monoclinic ZrO2 [#14], Sn_Zr, charge +1, spin 1/2, about C1 symmetry, nucleus: Zr with 7 O at 2.05 to 2.27 Å, 2.27 Å from the atom with the most spin
functional: PBEsol on HSE06 geometries
remark: the isotropic part is numerically unsure by about 3 MHz; the isotropic part lacks core polarization
⁹¹Zr isotropic hyperfine coupling constant: 5.84 MHz

Mg in place of Al paired with a vacancy of N at the 180° domain wall on (10-10) in wurtzite AlN, the zigzag inversion boundary IDB*, charge +2, defect at (0.333, 0.667, 0) and (-0.333, 0.333, 0) of the non-polar parent's cell, one defect per 93 Å² of wall, wall moving held flat
functional: LDA on r2SCAN+rVV10 geometries
remark: not checked against measurements
energy barrier for moving the defect-free domain wall over the same wall area: 2.976 eV

H at an interstitial site in amorphous Ga-Zn oxide (Ga:Zn = 2:1 at. ratio), in charge state +1, bonded as H–O(Ga)(Zn)2 with O–Ga 1.93 Å and O–Zn 2.18, 2.24 Å, next O 2.1 Å from H
functional: r2SCAN
remark: a learned potential made the glass; this method's wavenumbers just missed their lab check
harmonic O–H stretch wavenumber: 3668 cm^-1
O–H bond length: 0.971 Å
Bader charge on H: 0.59 e

excess hydrogen atom in a-Cu50Zr50, one supercell, highest-energy transition state of the easiest percolating path, with Zr atoms at 1.91, 1.92 and 1.92 Å, ZPE not included
functional: RPBE on rescaled r2SCAN geometries
remark: the same calculation in r2SCAN missed its lab check on diffusion barriers; for H in metallic glasses such barriers are mostly above the measured ones; a learned potential made the glass
permeation activation energy (per atom, referenced to gas-phase H2): -0.19 eV
diffusion energy barrier: 0.58 eV

Si2H6 on mono-F-terminated Si(100)-(2×1), both dimer atoms carrying one F each, non-dissociative adsorption, θ = 0.85 nm⁻²
functional: r2SCAN+rVV10
remark: at best metastable, as a reacted form is lower in r2SCAN+rVV10; some Bader basins are ill defined
Q_Bader(adsorbate), net: 0.06 e

amorphous Ga2O3, Ga atom (bonded to 5 O at 1.90 to 2.01 Å) (the higher in coupling of 2 such), defect-free, quenched sample 4
functional: r2SCAN with semicore states
remark: such values missed their lab check; a learned potential made the glass
⁷¹Ga quadrupole coupling constant (C_Q): 26.8 MHz

InGaZnO4 (amorphous, low density, 5.53 g/cm³), O atom (bonded to 2 In and 1 Zn; to 3 In and 1 Zn without the defect; 2.68 Å from the defect) at an O vacancy (charge 0; the missing O was bonded to 4 In; nearest metals In at 2.0 Å, In at 2.1 Å, In at 2.5 Å, In at 2.5 Å and Ga at 3.5 Å)
functional: HSE06 on r2SCAN geometries
remark: such values missed their lab check; a learned potential made the glass
nuclear quadrupole coupling constant C_Q of ¹⁷O: 4.80 MHz

CuAl [#12], Ti_Cu, Cu 4i site having Al as its 1NN at 2.49 Å, cell setting with β = 125°
functional: RPBE
remark: not checked against measurements
relative formation energy of Ti (most stable site = 0) under extreme Cu-rich conditions, at which a native defect forms at no energy cost: 0.27 eV
relative formation energy of Ti (most stable site = 0) under extreme Al-rich conditions, at which a native defect forms at no energy cost: 0.00 eV
E_f − E_f,min for Ti sites at mid-range chemical potentials: 0.00 eV